At the r2SCAN level, an O atom (bonded to 2 In and 2 Zn; 3.56 Å from the defect) at interstitial H (charge -1; as H on metal; nearest metals In at 1.8 Å, In at 2.1 Å, In at 2.4 Å, Zn at 3.0 Å and Zn at 3.1 Å) in amorphous indium zinc oxide with an atomic In:Zn ratio of 2:1 (remark: such values missed their lab check; a learned potential made the glass; usually not the lowest form at this charge) shows an oxygen-17 quadrupolar coupling C_Q of -2.31 MHz and an EFG asymmetry parameter η of 0.86.
According to HSE06 ΔSCF on r2SCAN+rVV10 geometries, a surface Zr atom (bonded to 6 O, and to N of the adsorbate; 0.9 Å below the adsorbate-free surface's top heavy atom; one of 2 alike) beside intact adsorbed Sn(NMe2)4 on bare m-ZrO₂(1̄11) surface (adsorbed at a surface density of 0.75 × 10¹⁴ per cm²) (remark: its lab check passed, but had no case like this; its calibration, in a metal, may not carry over; less sure, as electrons probably drifted into a level that the hole pulls down; less sure for a transition metal in a compound) has a Zr 3d5/2 BE (vs. E_vac of the adsorbate-free surface, one-point calibration to experiment) of 186.53 eV.
According to r2SCAN+rVV10//rev-vdW-DF2, the reaction Sc(Me-amd)3* → Sc(Me-amd)2* + Me-amd* on Al/Sc-terminated Al3Sc(111) precovered with 3.4 C2H5 per nm² (2.03 nm² cell, Me-amd: N,N'-dimethylacetamidinate) (remark: the same calculation in rev-vdW-DF2 missed its lab check on clean surfaces' barriers; the saddle has no imaginary mode on a rigid slab) has an activation energy (Ea) relative to the adsorbed reactant state of 0.51 eV, an ETS − E(gas-phase reactant) of -0.93 eV and a change in transition-state energy from the clean surface, with both energies relative to the gas of 1.59 eV.
According to r2SCAN with half a core hole, an O atom (of a hydroxyl; neighbours In at 2.18 Å (which has 5 O), In at 2.20 Å (6 O), Zn at 2.38 Å (5 O); H at 0.998 Å; 1.0 Å from the defect) at interstitial H (charge +1; as a hydroxyl; nearest metals Zn at 2.4 Å, Ga at 2.4 Å, In at 2.4 Å, In at 2.5 Å and Zn at 2.6 Å) in amorphous In-Ga-Zn-O (In:Ga:Zn = 5:1:3) (spectral broadening 1 eV, measured ZnO peak used as the energy calibration standard) (remark: such values missed their lab check; a learned potential made the glass) has an oxygen K-edge photoabsorption onset (defined by σ reaching 0.25 Mb) of 533.06 eV, a centroid energy of the O K-edge absorption spectrum between 528 and 548 eV of 539.77 eV, an energy position of peak 1 of 3 in the O K-edge X-ray absorption near-edge structure of 535.3 eV, an energy of the 2nd of 3 peaks in the O K-edge XANES of 539.1 eV and a position of the 3rd of 3 oxygen K-edge X-ray absorption peaks of 540.6 eV.
At the ωB97M-V/C-PCM//B3LYP-D4 level, the cleavage of the Si–O bond by HF in water for the SiF₃-OSiH₃ cluster model of SiO₂ (no added explicit waters, c(etchant) = 1 mol dm⁻³, via an associative pathway) (remark: this method missed its lab check; the change with temperature is unreliable) shows a log10(k_Eyring/s⁻¹) per bond at 80 °C with 1 mol/L etchant of -3.7.
According to B3LYP-D4/C-PCM with 12 explicit outer waters, the neutral complex [VO(C₂H₆O₇P₂)(H₂O)₃] in water (octahedral, doublet, ligand bound by 2 phosphoryl O, protonated at alcohol O and phosphoryl O ×2; ligand, in any protonation state: 1-hydroxyethane-1,1-diphosphonate) has an average V–O(phosphoryl) bond length of 1.958 angstrom, a mean V–O(oxido) bond length of 1.597 angstrom, a V–water bond distance (avg.) of 2.164 angstrom, a no. of H-bonds donated to outer H₂O of 8 and a number of solute–outer water hydrogen bonds with the solute as acceptor of 7.
At the r2SCAN level, Nb incorporated on the Ga sublattice (Nb_Ga) in GaP shows a shortest Nb–P bond length, q = +2 of 2.41 angstrom, a Nb dopant offset from the lattice site at q = +2 of 0.11 angstrom, a shortest Nb–P bond length, q = +1 of 2.44 angstrom, a Nb dopant offset from the lattice site at q = +1 of 0.10 angstrom, a shortest Nb–P bond length, q = 0 of 2.44 angstrom and a Nb dopant offset from the lattice site at q = 0 of 0.06 angstrom.
At the PBEsol level, V at the Ru/TiN coincidence phase boundary, (0001) plane of Ru against the Ti-terminated (111) plane of TiN (area per solute 1.01 nm², supercell with 16:13 surface cells, rotation angle 13.9°, in-plane strains in TiN of 0.3% and 0.3%) (remark: not checked against measurements; an idealized interface, with no sites tried inside the TiN) shows a solute segregation energy to the lowest-energy site from a substitutional site in bulk Ru (negative if bound) of -0.13 eV.